Q: What does r2SCAN meta-GGA give for Pt5Co4 (space group I4/mmm)?
A: The formation energy per atom is -0.10 eV per atom.